First-principles data

Task: estimate the r2SCAN+rVV10 result for the reaction N-H* + Ru(EtCp)2 → N-Ru(EtCp)* + EtCpH (Ru(EtCp)2 = bis(ethylcyclopentadienyl)ruthenium) at a full inhibitor layer of HCOOH (bound by HCOOH + NH2* → CHO2* + NH3; 4.3 per nm²), less one molecule per cell, on amorphous Si3N4 with 4.3 NH2 and 4.3 NH per nm² (1.16 nm² cell) (remark: an unconfirmed saddle; one patch of a glass that a learned potential made; the slab has a lower form).
Answer: Bader charge of the reacting N atom at the transition state -2.05 e, Bader charge of the reacting H atom at the transition state 0.34 e, Bader charge of the reacting Ru atom at the transition state 0.78 e and Bader charge of the reacting C atom at the transition state -0.16 e